## SrY2S4 [Pnma], interstitial H
DD-RSH-CAM results
transition level above valence band (+1/-1): 2.27 eV
transition level below conduction band (+1/-1): 1.01 eV

## ZnCu2GeTe3S [Cm, #8], Cu vacancy defect
HSE results
transition level above valence band (0/-1): 0.05 eV
transition level below conduction band (0/-1): 0.44 eV

## Ba2MgBiSb [Cmc21], Sb vacancy
r2SCAN+rVV10 with HSE06 band edges results
remark: further charges may be stable
transition level above valence band (+2/+1): 0.55 eV
transition level below conduction band (+2/+1): 0.64 eV
transition level above valence band (+1/0): 1.18 eV
transition level below conduction band (+1/0): 0.02 eV

## 4H-SiC [P63mc], O on C's site next to P on Si's site
HSE results
transition level above valence band (+3/+2): 0.24 eV
transition level below conduction band (+3/+2): 2.90 eV
transition level above valence band (+2/+1): 0.94 eV
transition level below conduction band (+2/+1): 2.21 eV

## CaB4S7 [Pmn21, #31], Be incorporated on the B sublattice, site 4b at 0.25 0.17 0.39
r2SCAN with HSE06 band edges results
remark: further charges may be stable
transition level above valence band (0/-1): 0.64 eV
transition level below conduction band (0/-1): 3.14 eV

## wurtzite CdTe, N incorporated on the Te sublattice
HSE results
transition level above valence band (0/-1): 0.07 eV
transition level below conduction band (0/-1): 1.54 eV
experiment: CdTe (F-43m): defect level above the valence band = 56 meV (for N, shallow acceptor, Te site), defect level above the valence band = 56 meV (for N, acceptor, Te site, photoluminescence)

## Cd3BeTe4 [I-42m], Cd on Te's site
HSE results
transition level above valence band (+2/+1): 1.05 eV
transition level below conduction band (+2/+1): 1.01 eV
transition level above valence band (+1/0): 1.09 eV
transition level below conduction band (+1/0): 0.98 eV
transition level above valence band (0/-1): 1.65 eV
transition level below conduction band (0/-1): 0.41 eV

## ordered Ga0.75Al0.25Sb [P-43m, #215], O incorporated on the Sb sublattice
HSE results
transition level above valence band (+1/-1): 0.62 eV
transition level below conduction band (+1/-1): 0.44 eV